When Cd on Pb's site in galena (PbS) (space group Fm-3m) is calculated with HSE06, the distance from the Cd atom to its nearest neighbour, S (charge 0) is 2.78 Å and the displacement of the Cd atom from the lattice site (charge 0) is 0.01 Å.